Task: estimate the r²SCAN+rVV10 result for SrCuScS₃ (Cmcm, no. 63).
Answer: bulk modulus 70 GPa

Q: What does DFT-PBE give for Zr2Nb7Ga (P4/mmm)?
A: The bulk modulus is 143 GPa.

Q: What does DFT-r2SCAN give for TaNiB₂ (Pnma, no. 62)?
A: The bulk modulus is 295 GPa.

Task: estimate the DFT-r2SCAN result for Cu3Au-type ScIr₃.
Answer: bulk modulus 265 GPa

Q: What does r²SCAN+rVV10 give for CuGaGeTe4 (I-4)?
A: The bulk modulus is 40 GPa.

Task: estimate the DFT-PBE result for BaMg2Al2N4 (P4/m).
Answer: bulk modulus 123 GPa

Q: What does DFT-r2SCAN give for CsCl-type RuSi (Pm3̄m, no. 221)?
A: The bulk modulus is 281 GPa.

Task: estimate the DFT-r2SCAN result for ZnRu₂Se₄S (Pca2₁, no. 29).
Answer: bulk modulus 124 GPa

Q: What does DFT-r2SCAN give for Os₇Ir₅ (R3̄, no. 148)?
A: The bulk modulus is 408 GPa.

Task: estimate the DFT-PBE result for Sc₅SnS₄ (R3̄m, no. 166).
Answer: bulk modulus 90 GPa

Q: What does DFT-r2SCAN give for La2FeReN6 (Fm-3m)?
A: The bulk modulus is 226 GPa.

Task: estimate the DFT-r2SCAN result for CeBC (C2/m, no. 12).
Answer: bulk modulus 97 GPa

Task: estimate the r²SCAN+rVV10 result for CsAu₃Tl₂Sb₂ (R3̄m, no. 166) (ISPIN = 1).
Answer: bulk modulus 30 GPa

Q: What does DFT-r2SCAN give for Zr₅Pb₂C₃ (R3̄m, no. 166)?
A: The bulk modulus is 139 GPa.

Task: estimate the DFT-r2SCAN result for VOsP (Pnma).
Answer: bulk modulus 234 GPa

Task: estimate the DFT-r2SCAN result for Re₈In₂P (P4/mmm, no. 123).
Answer: bulk modulus 217 GPa